Calculated properties

ScMg2Zn3 [No. 123] by r2SCAN meta-GGA => mean Sc Bader volume 12.5 Å^3, mean Mg Bader volume 6.4 Å^3, mean Zn Bader volume 26.8 Å^3
K3LuGe2O7 [No. 194] by r2SCAN meta-GGA => mean K Bader volume 19.9 Å^3, mean Lu Bader volume 11.7 Å^3, mean Ge Bader volume 7.8 Å^3, mean O Bader volume 17.2 Å^3
Nb6Mo5Mn [No. 71] by r2SCAN meta-GGA => mean Nb Bader volume 15.3 Å^3, mean Mo Bader volume 18.4 Å^3, mean Mn Bader volume 15.0 Å^3
Ca3MgPd4 [No. 123] by r2SCAN meta-GGA => mean Ca Bader volume 13.3 Å^3, mean Mg Bader volume 6.1 Å^3, mean Pd Bader volume 28.6 Å^3
SrSc2S4 [Cmcm] by r2SCAN meta-GGA => mean Sr Bader volume 18.0 Å^3, mean Sc Bader volume 10.2 Å^3, mean S Bader volume 28.4 Å^3
Sr3NiP2 [No. 62] by r2SCAN+rVV10 => mean Sr Bader volume 20.5 Å^3, mean Ni Bader volume 18.9 Å^3, mean P Bader volume 34.1 Å^3
Cu10ZnAl6 [No. 162] by r2SCAN meta-GGA => mean Cu Bader volume 15.7 Å^3, mean Zn Bader volume 16.6 Å^3, mean Al Bader volume 7.8 Å^3
Y5Sn11 [Immm] by r2SCAN meta-GGA => mean Y Bader volume 17.2 Å^3, mean Sn Bader volume 30.2 Å^3
K3Pr2DyS6 [No. 12] by r2SCAN+rVV10 => mean K Bader volume 21.0 Å^3, mean Pr Bader volume 19.9 Å^3, mean Dy Bader volume 16.0 Å^3, mean S Bader volume 34.4 Å^3
Ti4Co2Pt3 [No. 164] by r2SCAN meta-GGA => mean Ti Bader volume 9.4 Å^3, mean Co Bader volume 14.4 Å^3, mean Pt Bader volume 22.4 Å^3
CeScS3 [Pnma] by r2SCAN meta-GGA => mean Ce Bader volume 20.0 Å^3, mean Sc Bader volume 9.9 Å^3, mean S Bader volume 27.5 Å^3
Ba2Ag3SnBi4 [No. 115] by r2SCAN+rVV10 => mean Ba Bader volume 30.2 Å^3, mean Ag Bader volume 24.7 Å^3, mean Sn Bader volume 30.1 Å^3, mean Bi Bader volume 35.1 Å^3